Simulation summary

Within r2SCAN meta-GGA, Na<sub>3</sub>AuGe<sub>4</sub> (sodium gold germanide) (No. 59) is found to have an imaginary part of the interband dielectric function at 3 eV of 14 and an imaginary part of the interband dielectric function at 5 eV of 6.8.

Within r2SCAN meta-GGA, Ca<sub>2</sub>PdPt<sub>3</sub>Ga<sub>4</sub> intermetallic (No. 115) is found to have an imaginary part of the interband dielectric function at 0.5 eV of 109, an imaginary part of the interband dielectric function at 0.75 eV of 69, an imaginary part of the interband dielectric function at 1 eV of 41, an imaginary part of the interband dielectric function at 1.25 eV of 31, an imaginary part of the interband dielectric function at 1.5 eV of 26 and an imaginary part of the interband dielectric function at 2 eV of 13.

Y2Ni4Ge3Si (P-4m2) was studied in r2SCAN meta-GGA, where its imaginary part of the interband dielectric function at 0.5 eV equals 51, its imaginary part of the interband dielectric function at 0.75 eV equals 36, its imaginary part of the interband dielectric function at 1 eV equals 25, its imaginary part of the interband dielectric function at 1.25 eV equals 19, its imaginary part of the interband dielectric function at 1.5 eV equals 16 and its imaginary part of the interband dielectric function at 2 eV equals 12.

Within r2SCAN meta-GGA, YMg<sub>2</sub>P<sub>2</sub> (yttrium magnesium phosphide) (No. 164) is found to have an imaginary part of the interband dielectric function at 3 eV of 8.9 and an imaginary part of the interband dielectric function at 5 eV of 12.

YMgPdAu intermetallic (No. 216) was studied in r2SCAN meta-GGA, where its imaginary part of the interband dielectric function at 3 eV equals 5.4 and its imaginary part of the interband dielectric function at 5 eV equals 5.7.

MgGaSn intermetallic (No. 107) was studied in r2SCAN meta-GGA, where its imaginary part of the interband dielectric function at 3 eV equals 8.0 and its imaginary part of the interband dielectric function at 5 eV equals 1.6.

La<sub>2</sub>Pt<sub>3</sub>Ga<sub>4</sub>Al intermetallic (No. 115) was studied in r2SCAN meta-GGA, where its imaginary part of the interband dielectric function at 3 eV equals 9.0 and its imaginary part of the interband dielectric function at 5 eV equals 8.9.

ScHfInAl intermetallic (No. 99) was studied in r2SCAN meta-GGA, where its imaginary part of the interband dielectric function at 3 eV equals 15 and its imaginary part of the interband dielectric function at 5 eV equals 11.